Calculated properties

## Y5Ge2O12 [C2/m]
r²SCAN results
elastic constant C44: 62.3 GPa
elastic constant C55: 77.9 GPa
elastic constant C66: 71.4 GPa
elastic constant C15: 5.0 GPa
elastic constant C25: 9.4 GPa
elastic constant C35: 4.3 GPa

## Sr2Rh4IrSb3 [P-4m2], 121Sb Mössbauer spectrum
r²SCAN results
average isomer shift relative to InSb: 1.68 mm/s

## SrGa₂As₂ [P2/m, no. 10]
r²SCAN results
elastic constant C44: 28.3 GPa
elastic constant C55: 35.0 GPa
elastic constant C66: 60.9 GPa
elastic constant C15: 1.8 GPa
elastic constant C25: 5.0 GPa
elastic constant C35: 3.7 GPa

## Rb₂TeBr₂Cl₄ [I4/m, no. 87]
r²SCAN+rVV10 results
CBM effective mass: 0.63 m_0

## V2CrRu [Fm-3m]
r²SCAN results
atomic volume: 13.1 Å³ per atom

## Ag2Zn4Al5 [Pbam]
r²SCAN results
Fermi-level density of states: 0.27 per eV per atom

## RbPdIrO6 [P312]
r²SCAN results
Ir magnetic moment: 0.67 μ_B

## Ba2Sc2Bi2As [I4/mmm]
r²SCAN+rVV10 results
ε′(633 nm): 9.4
imaginary part of the dielectric function at 633 nm: 12

## BiGaSnO₅ [C2/c, no. 15]
r²SCAN results
Bi 6s orbital occupancy per atom: 1.9
mean energy of the filled bismuth 6s states measured from the valence band edge: -8.37 eV
Bi 6p orbital occupancy per atom: 1.2
mean energy of the filled bismuth 6p states measured from the valence band edge: -3.46 eV
Ga 4s orbital occupancy per atom: 0.5
mean energy of the filled gallium 4s states measured from the valence band edge: -5.61 eV

## Ga2P3O9F3 [P63/m]
r²SCAN results
Ga 4s orbital occupancy per atom: 0.5
mean energy of the filled gallium 4s states measured from the valence band edge: -7.18 eV
Ga 4p orbital occupancy per atom: 0.8
mean energy of the filled gallium 4p states measured from the valence band edge: -4.96 eV
P 3p orbital occupancy per atom: 1.0
mean energy of the filled phosphorus 3p states measured from the valence band edge: -4.87 eV

## Ga₂TiI₈ [C2/m, no. 12]
r²SCAN+U+rVV10 results
mean local plus induced spin moment per Ti atom: 2 μ_B

## LaTa2Al4 [I4/mmm]
r²SCAN results
plasma frequency: 3.53 eV
rms Fermi velocity ⟨v_F²⟩^(1/2): 3.86 ×10⁵ m/s
λ × ρ_0: 17.1 ×10⁻¹⁶ Ω m²
minimum plasma frequency: 3.11 eV
highest plasma frequency ω_p in any direction: 4.26 eV
resistivity scaling figure of merit ρλ for the best axis: 12.9 ×10⁻¹⁶ Ω m²

## Li₄Mn₃V(PO₄)₄ [Pm, no. 6]
r²SCAN+U results
V magnetic moment: -2.29 μ_B

## Ba₂AlS₄ [P2₁/m, no. 11]
r²SCAN+rVV10 results
average net Bader charge per Ba atom: 1.50 e
average net Bader charge per Al atom: 2.32 e
average net Bader charge per S atom: -1.33 e

## Ba₄Te₃Se [Pmmm, no. 47]
r²SCAN+rVV10 results
V_zz at the Se nucleus: 1.56 ×10²¹ V/m²
η of the EFG at Se: 0.83

## C₁₄H₁₃BN₆ORuS [P1̄, no. 2], 99Ru Mössbauer spectrum
r²SCAN+rVV10 results
isomer shift (IS) at the Ru site relative to Ru metal: -0.21 mm/s
quadrupolar coupling constant at the Ru nucleus: 0.73 mm/s
V_zz at the Ru nucleus: 9.46 ×10²¹ V/m²
η of the EFG at Ru: 0.41

## Pt8In2As [P4/mmm]
r²SCAN results
elastic constant C11: 280 GPa
elastic constant C12: 189 GPa
elastic constant C13: 175 GPa
elastic constant C33: 282 GPa
elastic constant C44: 75.3 GPa
elastic constant C66: 96.1 GPa

## Zr₄TiN₅ [I4/m, no. 87]
r²SCAN results
closest Ti–N contact distance: 2.23 Å
closest Zr–N contact distance: 2.25 Å

## CsPbPdCl₆ [C2, no. 5]
r²SCAN+rVV10 results
magnetization M: 0.11 μB/atom

## SmCrO₄ (samarium chromate(V)) [I4₁22, no. 98]
r²SCAN+U results
electron DOS mass m_de: 6.1 m_0
effective conduction band density of states (300 K): 3.8e+20 per cm³
energy of the next same-spin conduction band above the lowest conduction band: 0.16 eV
energy separation to the opposite-spin conduction band minimum: 0.64 eV
effective mass of holes: 7.4 m_0
effective hole mass for density of states calculations: 11 m_0

## K₂Fe₂Br₇ [P1̄, no. 2]
r²SCAN+U+rVV10 results
m_h* (∥ a): 14 m_0

## Ca₂Ni₃GaGe₄ [P4̄m2, no. 115]
r²SCAN results
ε_2 at 3 eV excluding the intraband (Drude) term: 10
ε_2 at 5 eV excluding the intraband (Drude) term: 8.1

## Li₄PdSnO₆ [C2, no. 5]
r²SCAN results
B/G: 1.77
longitudinal speed of sound: 6.01 km/s
shear wave velocity: 3.41 km/s
mean sound speed: 3.80 km/s
characteristic Debye temperature Θ: 534 K
amorphous limit of the lattice thermal conductivity: 1.6 W/(m·K)

## TiCoIn [Cmcm, no. 63]
r²SCAN results
ε_2 at 0.5 eV excluding the intraband (Drude) term: 62
ε_2 at 0.75 eV excluding the intraband (Drude) term: 46
ε_2 at 1 eV excluding the intraband (Drude) term: 33
ε_2 at 1.25 eV excluding the intraband (Drude) term: 27
ε_2 at 1.5 eV excluding the intraband (Drude) term: 24
ε_2 at 2 eV excluding the intraband (Drude) term: 32